DFT results

When a complex of silicon on the aluminum site and yttrium on the aluminum site (SiAl–YAl) in alpha-Al2O3 (charge 0, spin 1/2, about C3 symmetry, nucleus: Al with 6 O at 1.77 to 2.11 Å, 2.91 Å from the atom with the most spin, mean of 3 alike) is calculated with r2SCAN on HSE06 geometries (remark: this charge is never the stable one), the ²⁷Al nuclear quadrupole coupling constant (NQCC) is -7.88 MHz and the net unpaired spin inside the atomic Voronoi polyhedron is -0.001 electrons.

When cadmium on the aluminum site (CdAl) in wurtzite AlN (charge +1, spin 1, about C1 symmetry, nucleus: Al with 4 N at 1.88 to 1.89 Å, 3.81 Å from the atom with the most spin) is calculated with r2SCAN on HSE06 geometries, the ²⁷Al nuclear quadrupole coupling constant (NQCC) is -2.73 MHz and the net unpaired spin inside the atomic Voronoi polyhedron is 0.003 electrons.